| Crystal | Symmetry | Method | Orientationally averaged static dielectric constant ε(0) | Mean polar optical phonon energy [meV] | Mean phonon energy [meV] | observed |
|---|---|---|---|---|---|---|
| Ca2HfO4 | Pbam | r2SCAN meta-GGA | 16.4 | 70 | 41 | - |
| β-NaFeO2-type InLiS₂ | - | r2SCAN meta-GGA | 7.5 | 42 | 29 | - |
| RhSbSe | P2₁3 | r2SCAN meta-GGA | 24.9 | 26 | 22 | - |
| Al₂Se₄Sr | Cccm | r2SCAN meta-GGA | 8.6 | 28 | 23 | - |
| InGa3N4 | Cm | r2SCAN meta-GGA | 10.8 | 84 | 49 | - |
| ordered Mg₀.₁₂₅Zn₀.₈₇₅Se | F4̄3m | r2SCAN meta-GGA | 9.1 | 32 | 20 | - |
| FeAsTe | P21/c | r2SCAN meta-GGA | 30.7 | 39 | 25 | - |
| Al5C3N | P63/mmc | r2SCAN meta-GGA | 17.5 | 83 | 60 | - |
| CaMg₅S₆ | C2/m | r2SCAN meta-GGA | 15.5 | 47 | 27 | - |
| CdSb₂Si | I4̄2d | r2SCAN meta-GGA | 16.0 | 19 | 20 | - |
| GeS₂ | I4̄2d | r2SCAN meta-GGA | 8.1 | 35 | 29 | - |
| tetragonal MoO₄Sr | - | r2SCAN meta-GGA | 9.2 | 48 | 44 | static permittivity = 9.49 (ceramic, microwave frequency) |
| 2H-CuGaO₂ | - | r2SCAN meta-GGA | 9.5 | 72 | 45 | - |
| Ag2GaAlSe4 | I-4 | r2SCAN meta-GGA | 9.3 | 28 | 19 | - |
| beta-O₃Te | - | r2SCAN meta-GGA | 12.3 | 70 | 53 | - |
| antifluorite Na₂Se | - | r2SCAN meta-GGA | 6.3 | 28 | 18 | - |
| CuPt-ordered InGaP2 | R3m | r2SCAN meta-GGA | 12.4 | 44 | 28 | - |
| ordered Mg₀.₂₅Hg₀.₅Cd₀.₂₅S | I4̄2m | r2SCAN meta-GGA | 13.5 | 24 | 22 | - |
| PKU-5 (Al4B6O15) | - | r2SCAN meta-GGA | 5.4 | 112 | 79 | - |
| monoclinic AlNbO₄ | C2/m | r2SCAN meta-GGA | 12.2 | 93 | 54 | static permittivity = 12 (ceramic, at microwave frequency) |
| ordered Mg₀.₅Cd₀.₅Te₀.₅Se₀.₅ | R3m | r2SCAN meta-GGA | 8.5 | 29 | 18 | - |
| N₈Si₆Sr | Imm2 | r2SCAN meta-GGA | 12.7 | 54 | 70 | - |
| luzonite-type In₀.₂₅Ga₀.₇₅As | - | r2SCAN meta-GGA | 14.3 | 33 | 21 | - |
| rocksalt CaO | Fm3̄m | r2SCAN meta-GGA | 14.2 | 70 | 36 | static permittivity = 11.8 (ceramic, at 1 MHz) |